According to DFT (r2SCAN), Zn$_{2}$Cu$_{5}$Ge in I4/mmm, No. 139 has a spectral extent of optical hyperbolicity of 0.00 eV and an avg. Im ε$_{inter}$ for λ from 800 to 2500 nm of 25.

According to DFT (r2SCAN), AuPtPdZr in I$\bar{4}$m2, No. 119 has a spectral extent of optical hyperbolicity of 0.00 eV and an avg. Im ε$_{inter}$ for λ from 800 to 2500 nm of 7.9.

According to DFT (r2SCAN), Rh$_{2}$NiCaC in P4/mmm, No. 123 has a spectral extent of optical hyperbolicity of 0.00 eV and an avg. Im ε$_{inter}$ for λ from 800 to 2500 nm of 34.

At the DFT (r2SCAN) level, Zn$_{4}$Pt$_{3}$PdBa$_{2}$ in P$\bar{4}$m2, No. 115 shows a spectral extent of optical hyperbolicity of 0.00 eV and an avg. Im ε$_{inter}$ for λ from 800 to 2500 nm of 35.